Co2Pd(11-20) in P-3m1 (3.9 Å thin film) was studied in GGA-PBE, where its total magnetic moment per atom equals 1.41 μB per atom.
GdY2Fe9 in R3m was studied in GGA-PBE, where its total magnetic moment per atom equals 2.02 μB per atom.
The (001) surface of Mg2Ag in I4/mmm (5.0 Å film) was studied in WC (remark: doubtful: it includes the strain energy of another functional's geometry), where its γ_surf equals 0.76 J/m2.
NiSi2(0001) in P-3m1 (10.6 Å thin film) was studied in GGA-PBEsol, where its D(E) averaged from about 0.2 eV below to about 0.2 eV above EF equals 0.467 states/eV per atom.
CdSSeZn(11-20) in P3m1 (6.1 Å thin film) was studied in r²SCAN, where its E_vac − E_CBM equals 3.76 eV.
Au3In(100) in Pmmn (9.4 Å thin film) was studied in PBEsol+D3(BJ), where its D(E) averaged from about 0.2 eV below to about 0.2 eV above EF equals 0.371 states/eV per atom.
Within GGA-PBEsol, N3NbTa2(010) in Imm2 (13.5 Å thin film) is found to have a D(E) averaged from about 0.2 eV below to about 0.2 eV above EF of 0.366 states/eV per atom.
Within GGA-PBEsol, CdMgS2(11-20) in R3m (6.1 Å thin film) is found to have an ionization potential of 6.07 eV.
Al6GaInN8 in Pm was studied in GGA-PBEsol, where its a equals 5.498 Å, its lattice constant b equals 3.165 Å and its c-axis lattice parameter equals 10.25 Å.
A neutral Se vacancy (V_Se) (site 2 of 2) in S3Se2Zn5 in Cm (30-site supercell, all Δμ = 0 relative to the elemental phases) was studied in SevenNet-l3i5 (machine-learned potential), where its energy of formation equals 3.41 eV.
A neutral Si vacancy (V_Si) (6-fold site) in GeN8Si5 in R-3m (calculated in a cell of 28 atoms) was studied in r²SCAN, where its theoretical HOMO-LUMO gap equals 0.000 eV.
Br2Cl4Cs2PbSn in I4/mmm was studied in PBE0@PBE, where its theoretical band gap equals 2.26 eV.